- Ca2ScOsO6 (space group P21/c), at 300 K: r2SCAN frequency ω at which the normalized cumulative κ_L reaches 50% 79 cm-1, frequency ω at which the normalized cumulative κ_L reaches 90% 164 cm-1
- BaLiP (space group #194), p-type transport: HSE06 with spin–orbit coupling peak τ-scaled power factor σS²/τ at 300 K 6.5 ×10¹⁰ W/(m K² s), peak τ-scaled power factor σS²/τ at 600 K 21 ×10¹⁰ W/(m K² s), peak τ-scaled power factor σS²/τ at 900 K 43 ×10¹⁰ W/(m K² s)